Formula, Space group, Case, Theory, Remark, Result
ZnSnO3 in non-crystalline form, -, "reaction Sn-O + HF → Sn-F + H-O of one molecule with one Sn-O bond, at one 2.05 Å bond picked for a low transition state, with the attacked Sn bonded to 6 O, and the leaving O to 3 Sn at angles of 109° and 144° to the bond", r2SCAN+rVV10, "barely checked against measurements; a learned potential made the glass; probably about 0.2 eV too low, to judge by coupled cluster on molecules; the search is unsure in glasses with a metal; the attacked bond doesn't fully break", energy barrier relative to the most stable pre-reaction complex at the bond 0.25 eV
Ta2AlC, P63/mmc, Mn on Ta's site, RPBE on r2SCAN geometries, not checked against measurements, solution energy of Mn relative to bulk Mn and bulk Ta 1.27 eV
the reaction Rh(MeCp)(chd)(g) + 12 O2(g) → Rh(s) + 12 CO2(g) + 15/2 H2(g), -, "chd: 1,3-cyclohexadiene", optB88-vdW//rev-vdW-DF2, "this method missed its lab check, putting depositions too far uphill", reaction energy (electronic) -47.87 eV; reaction free energy at 200 °C with each gas at 1 bar -52.35 eV; reaction free energy at 300 °C with each gas at 1 bar -53.07 eV; reaction free energy at 400 °C with each gas at 1 bar -53.82 eV
TiN, Fm-3m, "adsorbed atomic O on the (100) surface, unreconstructed, with the step along [010], on the vicinal (501) surface with terraces 10.5 Å wide, one O per 8.4 Å of step, with O in the terrace's middle, bonded to 1 N of the terrace and 2 Ti of the terrace", GGA-PBEsol, not checked against measurements; on a coarse k-mesh; may be a saddle, energy above the most favorable binding site at the terrace center 1.81 eV
wurtzite AlN, "P63mc, No. 186", "Hf at the Al position (Hf_Al), net spin 1 μB at charge 0 and 2 μB at charge -1", HSE06, the spin is unsure; such values missed their lab check, "PL FWHM (0 K, hole capture, initial charge -1) 0.52 eV"
H-decorated V_Si near the SiO2/polar-face 4H-SiC interface, -, "0.7 Å into the 4H-SiC from interface 1, the Si face, (0001), of 4H-SiC against SiO2", TASK, one site in one model; shallow levels aren't counted; the passivant doesn't stay bonded at the defect; the defect moves or rebonds away from this site; includes a wider rearrangement of the stack; its depth differs with its charge; a broken-symmetry spin state, most stable defect charge state at the valence-band edge of 4H-SiC 3 e; equilibrium charge state at EF = EC in 4H-SiC -3 e
short-circuited NbN(111)/wz-Al0.86B0.14N(0001)/NbN(111) heterostructure with each electrode terminated by its N plane, -, "8 cation planes thick, ordered alloy with zigzag chains of the rarer cation, rock-salt NbN strained to fit the film, single domain", PBEsol on r2SCAN+rVV10 geometries, the same calculation in r2SCAN+rVV10 missed its lab check; an electrode reconstructed; an interface reacted; includes any change in the interface's bonding, change in the interfacial barrier EC − EF on ferroelectric switching (P away from minus toward the electrode) 0.94 eV
"β-phase Si3N4(0001), clean and reconstructed", -, "one impact of a neutral 15 eV Ar atom, incident along the normal, aimed at a point 0.1 Å from the highest atom, which is N, on a line that passes 0.10 Å from N at the top and 1.47 Å from Si 0.6 Å below the top, slab at 0 K, at the moment of the greatest force on the projectile", r2SCAN+rVV10 on r2SCAN geometries, "not checked against measurements; one trajectory, not a mean", potential energy change ΔE_pot from the resting slab and far-off projectile 5.86 eV
gas-phase insertion pathway from MoO2Br2 + SiHCl to MoO2(SiHBrCl)Br, -, -, ωB97M-V//ωB97X-D3(BJ), this method missed its lab check on activation energies, "ΔHTS (298 K, singlet, step 2 of 2, vs. separated reactants) -146.6 kJ mol⁻¹"
molybdenum phosphide (MoP), "P-6m2, No. 187", "WC-type structure, in tension along [0001], other stresses relaxed", r²SCAN, past the first instability in r2SCAN, energy relative to the unstrained structure at 32.5% tensile strain 881.6 meV atom⁻¹; energy relative to the unstrained structure at 35% tensile strain 972.8 meV atom⁻¹; energy relative to the unstrained structure at 37.5% tensile strain 1064.2 meV atom⁻¹; energy relative to the unstrained structure at 40% tensile strain 1154.6 meV atom⁻¹; energy relative to the unstrained structure at 42.5% tensile strain 1242.3 meV atom⁻¹
"Pd(111) slab, initially bare, with O surface coverage of 15.3 atoms per square nanometre", -, "removal of one surface atom as PdO(g), 0.79 nm² cell", RPBE//r2SCAN+rVV10, "not checked against measurements; a rebuilt layer, which a real surface needn't reach; an upper bound; its electronic state is in doubt; r2SCAN+rVV10's magnetism here may be an artefact", "energy required for removal at the least strongly held site found, any ligands being taken from the surface 3.22 eV"
charge-compensated Nd-doped tetragonal ZrO2 (P42/nmc) with Nd on 6.25% of cation sites and vacancies on 1.56% of O sites, -, "clamped to the polar phase's (111) plane at -2% biaxial strain, in its own lowest orientation, one quasi-random Zr30Nd2O63 cell", r2SCAN+rVV10, -, effective number of nearest neighbors of Nd 7.9; mean bond length of neodymium atoms 2.390 Å; effective number of nearest neighbors of Zr 6.7; mean bond length of zirconium atoms 2.147 Å; effective number of nearest neighbors of O 3.4; mean bond length of oxygen atoms 2.158 Å
amorphous In-Zn mixed oxide with a molar In-to-Zn ratio of 1:3, -, "Zn atom (bonded to 4 O; to 5 O without the defect; 3.85 Å from the defect) at an O vacancy (charge +2; the missing O was bonded to 4 Zn; nearest metals Zn at 1.5 Å, Zn at 1.9 Å, Zn at 2.8 Å, Zn at 2.9 Å and Zn at 3.0 Å)", r²SCAN, such values missed their lab check; a learned potential made the glass; includes a lasting rearrangement of the glass, nuclear quadrupole coupling constant C_Q of ⁶⁷Zn -22.5 MHz; quadrupole asymmetry parameter η 0.52
[Ru(C2H3N3)2(H2O)4]³⁺(aq) ⇌ [Ru(C2H3N3)2(OH)(H2O)3]²⁺(aq) + H⁺(aq), -, "ligand, in any protonation state: 1,2,4-triazole", PBE0-D3(BJ)/SMD//B3LYP-D4 with no outer waters and a literature proton hydration energy, the same calculation in ωB97M-V/SMD missed its lab check; the method's mean absolute error on like measurements is 4.1 log units, pKa value at 25 °C -3.2
adsorbate-free Co(0001), -, "C atom (bonded to 2 H, N and C; one of 3 alike) of intact adsorbed NEt3, coverage 1.19 per nm²", r2SCAN ΔSCF on r2SCAN+rVV10 geometries, not checked against measurements, "initial-state part of the C 1s shift (relative to C bonded to 2 H, N and C in gaseous NEt3, after adding the adsorbate-free surface's work function) 1.79 eV"
an extra O atom in amorphous W39Si23N38, -, "mean over cells, without zero-point energy", RPBE on rescaled r2SCAN geometries, "not checked against measurements; a most stable site has a host atom moved to another place, and a lower one may have been missed; a site's energy may be too low, if the glass itself settled; a cell of the glass isn't fully settled; a learned potential made the glass", solution energy per atom at the most stable site relative to triplet O2 gas -3.31 eV
the transition state of the gas-phase protolysis B(CH3)2(OH) + H2O → B(CH3)(OH)2 + CH4, -, singlet path, ωB97X-D3(BJ), -, length of the forming H–C bond 1.40 Å; Mayer's bond order for the nascent hydrogen-carbon bond 0.39
bixbyite In2O3, Ia-3, "interstitial N, net spin 0 μB at charge +3 and 1 μB at charge +2", r²SCAN, a lower electronic state was found; from an extrapolated curve; such values missed their lab check, "ΔE_rel at q = +2, initial geometry q = +3 2.46 eV"
short-circuited capacitor of (100)-oriented tetragonal ZrO2 (space group P42/nmc) with (110)-oriented iridium electrodes, -, "8 cation planes thick, clamped to the polar phase's lattice, pseudocubic indices, fourfold axis in the plane along the polar phase's long axis, fcc Ir strained to fit the film, abrupt single-domain model", RPBE on r2SCAN+rVV10 geometries, the same calculation in HSE06 missed its lab check, two-interface average electron barrier Φe 1.64 eV; mean VBO of the two electrode interfaces (EF − EV) 2.49 eV
Zn–Se bond cleavage in Zn(OH)(H2O)2-SeH (a cluster model of ZnSe) by OH⁻ in aqueous solution, -, "3 further explicit waters, etchant at 1 mol/L, hydrolysis", r2SCAN-D4/SMD//B3LYP-D4, "this method missed its lab check; the change with temperature is unreliable; the metal has fewer neighbors than in many solids, so may react far more easily than its film; the metal may hold too few waters; ωB97M-V's barriers on metals are below measured ones", "log10 k (Eyring, per bond, k in s⁻¹, 80 °C, 1 M etchant) 6.3"
θ-Al2O3, C2/m, "F on O's site next to N on O's site, charge +1, spin 1/2, on the O site with 3 Al at a mean 1.83 Å and the O site with 3 Al at a mean 1.79 Å, about C1 symmetry, nucleus: N with 3 Al at 1.83 to 1.88 Å, part of the defect and with the most spin", PBEsol on HSE06 geometries, -, ¹⁴N isotropic hyperfine coupling constant 18.4 MHz; dipolar hyperfine coupling T of ¹⁴N (A∥ = A_iso + 2T) 36.4 MHz; ¹⁴N NQCC 5.05 MHz; net unpaired spin inside the atomic Voronoi polyhedron 0.778 electrons
Ru2Al3 intermetallic, "I4/mmm, No. 139", "vacancy-mediated migration of Ag, on Al's site, paired with a vacancy of Al", r²SCAN, not checked against measurements; an upper bound; activation energies built on it missed their lab check, "barrier to migration parallel to the (001) plane 1.13 eV; upper bound on the 3D migration barrier 2.73 eV; highest transition-state energy among the impurity hops, referenced to the ground-state impurity–vacancy complex 0.16 eV"
Si(110) surface with each topmost Si atom bonded to one H atom, -, "etch step F2(g) → F (on the site's neighbour Si) + F (on the site's own Si), with the surface's Si-Si (the named bond) parted (the first reaction of F2 near the Si-Si chain bond of (*Si)(*SiH)2SiH), 1.25 nm² cell", HSE06-D3(BJ)//r2SCAN+rVV10, "its k-points omit Γ, so the gap may be too wide", "calculated pre-reaction bandgap of the thin slab with surface states 2.51 eV; energy of the highest occupied state of the initial slab, referenced to vacuum -5.54 eV; energy of the lowest unoccupied state of the initial slab, referenced to vacuum -3.03 eV; calculated thin-slab energy gap with the products still on the surface, taking surface states into account 2.48 eV"
beta-Ga2O3, "C2/m, No. 12", "Se at the O position (Se_O), charge +3, spin 1/2, on the O site with 3 Ga at a mean 1.91 Å, about C1 symmetry, nucleus: O with 3 Ga at 1.85 to 1.97 Å, 2.95 Å from the atom with the most spin", PBEsol on HSE06 geometries, this charge is never the stable one, ¹⁷O isotropic hyperfine coupling constant -14.8 MHz; anisotropic part b of the ¹⁷O hyperfine interaction (A∥ = a_iso + 2b) -9.38 MHz; oxygen-17 quadrupole coupling constant (QCC) 5.75 MHz; net unpaired spin inside the atomic Voronoi polyhedron 0.062 electrons